## InAl2N3 [Cm]
PBE results
shortest N–neighbor distance in the first coordination shell: 1.860 angstrom
maximum distance from N to its first-shell neighbors: 2.186 angstrom